Calculated properties

Formula; Functional; Remark; ΔE_r (each adsorbed species calculated separately) [eV]
dissociation step SiBr(a) → Br(a) + Si(a) on a C54-type TiSi2(111) slab terminated by Si; RPBE//rev-vdW-DF2; "not checked against measurements; the surface itself rearranges"; -0.06